DFT results

According to rev-vdW-DF2, the reaction Ru(CO)4* → Ru(CO)3* + CO* on Ru(0001) precovered with 7.9 O per nm² (1.02 nm² cell) (remark: this method puts whole depositions too far uphill) has a reaction energy relative to isolated adsorbed species, without coadsorbate interactions of -0.07 eV.
According to rev-vdW-DF2//r2SCAN+rVV10, the reaction GaMe3 → GaMe2* + Me* (GaMe3 = trimethylgallium) at a full inhibitor layer of (dimethylamino)trimethylsilane (bound by SiMe3(NMe2) → SiC5H14N* + ½ H2; 2.0 per nm²), less one molecule per cell, on bare Mo(110) (1.54 nm² cell) (remark: not checked against measurements) has a ΔE, separated reactants → adsorbed products of -2.59 eV.
At the r2SCAN+rVV10 level, the reaction O-H* + HfCl4 → O-HfCl3* + HCl on TiN(111), with a full layer of O in the places of the next N, and H on one O in three (0.93 nm² cell) (remark: not checked against measurements; other bonds change too) shows a ΔE, separated reactants → adsorbed products of -1.56 eV, a reaction energy to the fully separated products, referenced to the separated reactants of -1.30 eV and a product desorption energy of 0.26 eV.
According to r2SCAN+rVV10, the reaction [CHO2]* + HfCl4 → Cl* + [CHO2]HfCl3 at a full inhibitor layer of HCOOH (bound by HCOOH + OH* → CHO2* + H2O; 4.1 per nm²) on amorphous SiO2 with 4.1 OH/nm² (lateral cell area: 1.45 nm²) (remark: not checked against measurements; one patch of a glass that a learned potential made; the slab has a lower form) has a ΔE, separated reactants → adsorbed products of -0.81 eV and a reaction energy to the fully separated products, referenced to the separated reactants of 0.15 eV.
According to RPBE//rev-vdW-DF2, scission of NH2* into NH* and H* on the (100) face of the δ phase of Ni2Si terminated by Ni (axes b < a < c) (remark: not checked against measurements) has a reaction energy relative to isolated adsorbed species, without coadsorbate interactions of 0.65 eV.
At the r2SCAN+rVV10 level, the reaction Si-O + H2O → Si-OH + H-O of one molecule with one Si-O bond in organosilicate glass (SiCOH) with CH3/Si = 1 (Si22C22O33H66 model) (at one 1.65 Å bond selected for low transition-state and product energies, attacked Si coordinated by 3 O and 1 C, leaving O by 2 Si, Si–O–Si angle 128°) (remark: this method missed its lab check on reaction energies; the glass is a bond-switching model) shows a reaction energy relative to the gas-phase molecule and the pristine glass (negative = exothermic) of -0.59 eV.
According to r2SCAN+rVV10//rev-vdW-DF2, the elementary step SiCl3I* + * → SiCl2I* + Cl* on C54-TiSi2(111) with Si termination (remark: not checked against measurements) has a reaction energy relative to isolated adsorbed species, without coadsorbate interactions of -0.75 eV.
According to rev-vdW-DF2, the reaction Al(C2H5)2(Cp)* → Al(C2H5)2* + (Cp)* on Al/Ir-terminated IrAl(110) (remark: this method puts whole depositions too far uphill) has a reaction energy relative to isolated adsorbed species, without coadsorbate interactions of 0.23 eV.
At the r2SCAN+rVV10 level, the reaction O-H* + Ru(tmm)(CO)3 → O-Ru(CO)3(tmm·H)* (Ru(tmm)(CO)3 = tricarbonyl(trimethylenemethane)ruthenium) at a full inhibitor layer of acetylacetone (enol) (bound by Hacac + OH* → C5H7O2* + H2O; 2.0 per nm²) on amorphous TiO2 with 4.1 OH/nm² (lateral cell area: 1.46 nm²) (remark: not checked against measurements; one patch of a glass that a learned potential made) shows a ΔE, separated reactants → adsorbed products of -0.27 eV.
At the optB88-vdW//rev-vdW-DF2 level, the dissociation of adsorbed C2H2 into adsorbed CHC and H on Ir(211) (remark: not checked against measurements) shows a reaction energy relative to isolated adsorbed species, without coadsorbate interactions of -0.29 eV.
At the PBE0-D3(BJ) on r2SCAN+rVV10 geometries level, the reaction Si-N + H2 → Si-H + H-N of one molecule with one Si-N bond in amorphous SiBCN with 8% H (modelled as Si28B24N54C8H10) (at one 1.77 Å bond picked as typical, with the attacked Si bonded to 4 N, and the leaving N to 1 B and 2 Si at angles of 110° and 130° to the bond) (remark: the same calculation in r2SCAN+rVV10 missed its lab check on reaction energies; the glass is a bond-switching model; other bonds change too; this glass's gap and easiest reactions may be those of defects; the attacked bond doesn't fully break) shows a reaction energy relative to the gas-phase molecule and the pristine glass (negative = exothermic) of 0.77 eV.
At the r2SCAN+rVV10 level, the etch step ClF3(g) → ClF (on 1 N) + 2 F (each on 1 Al) (ClF3 breaking its Cl-F bond) on (10-10) face of AlN with no preadsorbed species (periodic slab with a lateral area of 0.93 nm²) (remark: not checked against measurements) shows an E(product) − E(separated reactants) of -6.84 eV.